Calculated properties

gas-phase silylation reaction SiH2I2 + SiH2Cl2 → SiHCl2SiHI2 + H2
functional: ωB97M-V//ωB97X-D3(BJ)
remark: not checked against measurements
ΔH_r(T = 298 K): 11.0 kJ/mol
ΔG of reaction at 100 °C and 1 bar: 27.5 kJ/mol
ΔG of reaction at 200 °C and 1 bar: 32.5 kJ/mol
ΔG of reaction at 300 °C and 1 bar: 37.4 kJ/mol
ΔG of reaction at 400 °C and 1 bar: 42.1 kJ/mol

gas-phase silylation Ni(dmap)2 + Si2H6 → Ni(SiH3)(dmap) + SiH3OCH(CH2N(CH3)2)(CH3), dmap: 1-dimethylamino-2-propoxide
functional: ωB97M-V//ωB97X-D3(BJ)
remark: not checked against measurements
ΔH_r(T = 298 K): 48.1 kJ/mol
ΔG of reaction at 100 °C and 1 bar: 20.3 kJ/mol
ΔG of reaction at 200 °C and 1 bar: 13.5 kJ/mol
ΔG of reaction at 300 °C and 1 bar: 6.9 kJ/mol
ΔG of reaction at 400 °C and 1 bar: 0.4 kJ/mol

homogeneous gas reaction in which InCl3 and In(CH3)3 swap ligands to yield In(CH3)Cl2 and In(CH3)2Cl
functional: r2SCAN-D4//ωB97X-D3(BJ)
remark: not checked against measurements
ΔH_r(T = 298 K): -66.4 kJ/mol

vapor-phase abstraction reaction of SiH3N(CH3)2 with fluorine atoms producing SiH3N(CH2)(CH3) and HF
functional: ωB97M-V//ωB97X-D3(BJ)
ΔH_r(T = 298 K): -179.3 kJ/mol
ΔG of reaction at 100 °C and 1 bar: -189.4 kJ/mol
ΔG of reaction at 200 °C and 1 bar: -192.3 kJ/mol
ΔG of reaction at 300 °C and 1 bar: -195.4 kJ/mol
ΔG of reaction at 400 °C and 1 bar: -198.6 kJ/mol

gas-phase abstraction reaction of Al(CH3)2Cl with GeH3 to give Al(CH3)2 and GeH3Cl
functional: r2SCAN-D4//ωB97X-D3(BJ)
ΔH_r(T = 298 K): 105.4 kJ/mol

SiF3NH2 + NH3 → SiF2(NH2)2 + HF (gas-phase protonolysis)
functional: CCSD(T)//ωB97X-D3(BJ)
ΔH_r(T = 298 K): 73.6 kJ/mol

gas-phase protolysis MoH2Cp2 + (CH3)2NNH2 → MoH(CH3N(CH3)NH)Cp2 + H2
functional: ωB97M-V//ωB97X-D3(BJ)
remark: this method missed its lab check on transition metals' reaction enthalpies
ΔH_r(T = 298 K): 58.9 kJ/mol
ΔG of reaction at 100 °C and 1 bar: 81.7 kJ/mol
ΔG of reaction at 200 °C and 1 bar: 87.9 kJ/mol
ΔG of reaction at 300 °C and 1 bar: 93.8 kJ/mol
ΔG of reaction at 400 °C and 1 bar: 99.5 kJ/mol

SnH3(CH3) + H2 → SnH4 + CH4 (gas-phase protonolysis)
functional: r2SCAN-D4//ωB97X-D3(BJ)
ΔH_r(T = 298 K): -35.1 kJ/mol

AlH(CH3)Cl + H2 → AlH2Cl + CH4 (gas-phase protonolysis)
functional: CCSD(T)//ωB97X-D3(BJ)
ΔH_r(T = 298 K): -9.1 kJ/mol

gas-phase abstraction reaction of SiH3N(CH3)2 with NH2 to give SiH3N(CH2)(CH3) and NH3
functional: PW6B95-D3(BJ)//ωB97X-D3(BJ)
ΔH_r(T = 298 K): -67.9 kJ/mol

homogeneous gas reaction in which GeH2(CH2CH3)2 and Zn(C2H5)2 swap ligands to yield GeH(CH2CH3)3 and ZnH(C2H5)
functional: ωB97M-V//ωB97X-D3(BJ)
remark: not checked against measurements
ΔH_r(T = 298 K): -16.7 kJ/mol
ΔG of reaction at 100 °C and 1 bar: -10.9 kJ/mol
ΔG of reaction at 200 °C and 1 bar: -9.7 kJ/mol
ΔG of reaction at 300 °C and 1 bar: -8.5 kJ/mol
ΔG of reaction at 400 °C and 1 bar: -7.5 kJ/mol

Si(CH3)4 + N2H4 → Si(CH3)3(NHNH2) + CH4 (gas-phase protonolysis)
functional: PBE0-D3(BJ)//ωB97X-D3(BJ)
ΔH_r(T = 298 K): -56.6 kJ/mol

the gas-phase protolysis AlH(CH3)2 + HBr → Al(CH3)2Br + H2
functional: r2SCAN-D4//ωB97X-D3(BJ)
ΔH_r(T = 298 K): -166.2 kJ/mol

the gas-phase abstraction SiH(N(CH3)2)3 + H → SiH(N(CH2)(CH3))(N(CH3)2)2 + H2
functional: PW6B95-D3(BJ)//ωB97X-D3(BJ)
ΔH_r(T = 298 K): -57.5 kJ/mol

SiH2ClOH + H2O → SiH2(OH)2 + HCl (gas-phase protonolysis)
functional: PW6B95-D3(BJ)//ωB97X-D3(BJ)
ΔH_r(T = 298 K): -5.2 kJ/mol

homogeneous gas reaction in which Co(CH2CHCH2)(CO)3 and Al(CH3)3 swap ligands to yield Co(CH3)(CO)3 and Al(CH2CHCH2)(CH3)2
functional: PW6B95-D3(BJ)//ωB97X-D3(BJ)
remark: not checked against measurements
ΔH_r(T = 298 K): 95.8 kJ/mol